- Na3KRb2F6 (space group C2): HSE06 (remark: doubtful: the cell and its end members may not have kept one structure) excess enthalpy over a mechanical mixture of Immm RbNa2F3 and Immm RbK2F3 15.91 meV atom⁻¹
- Cu2Co (space group P-62m): PBEsol min. optical phonon freq. at Γ (imag. as negative) -46.45 cm⁻¹
- IrVGe (space group F-43m): LDA VRH shear modulus G 69.90 GPa, Hill-averaged Young's modulus 189.3 GPa, c11 284.0 GPa, c12 182.4 GPa, c44 86.60 GPa
- RuNi2Ag (space group R-3m): PET-OMat-S (machine-learned potential) c44 57.47 GPa, VRH Poisson's ratio 0.312, isotropic aggregate VP 5.182 km/s, polycrystalline transverse sound velocity 2.710 km/s, Debye characteristic temperature from elastic data 381.0 K
- ZrBa6Se6S2 (space group I4/mmm): HSE06 calculated energy band gap 2.80 eV
- Sn5PbSe6 (space group C2/m), shear strain of +3.6% between the [001] and [010] directions: PET-OMat-S (machine-learned potential) strain energy 2.797 meV atom⁻¹, shear component of the stress tensor 0.890 GPa
- Ta4GeSi7 (space group P4mm): r2SCAN ab-plane electron-phonon resistivity at 300 K 9.468 μΩ·cm, phonon-induced electrical resistivity in the c direction at 300 K 13.02 μΩ·cm, λep 0.306, electronic mean free path at T = 300 K 13.25 nm
- CoNiCuAl3 (space group P3m1), -1.6% biaxial strain in the (11-20) plane: SevenNet-0 (machine-learned potential) atomic volume 12.1 Å^3/atom
- ZnRh2Hf (space group Fm-3m): PBEsol min. optical phonon freq. at Γ (imag. as negative) 167.3 cm⁻¹
- Ga4PbCa3O10 (space group P1): r2SCAN heat of formation -2.37 eV per atom
- Zr2VC2N (space group I4/mmm): PBEsol bulk elastic modulus 247 GPa
- half-Heusler SnPdHf: HSE12s (remark: without LO-TO splitting) highest optical phonon frequency at Γ 193 cm⁻¹
- CsNbCl6 (caesium hexachloroniobate(V)) (space group R-3m): r²SCAN+D3(BJ) electron effective mass m* 1.10 m0
- RbNa2SbO4 (space group I-42m): PBEsol calculated energy band gap 2.67 eV
- CsY2RbS4 (space group P-6m2): PET-OMAD-S (machine-learned potential) c44 27.87 GPa, VRH Poisson's ratio 0.239, isotropic aggregate VP 4.506 km/s, polycrystalline transverse sound velocity 2.638 km/s, Debye characteristic temperature from elastic data 290.0 K
- Zr3ScO (space group Pm-3m): r2SCAN heat of formation -1.17 eV per atom